## Ti₄CN₃ [Cmmm, no. 65], biaxial ε∥ = +1%, (001) plane
LDA (VWN) results
density of states within about 0.2 eV of the Fermi level: 0.371 states/eV per atom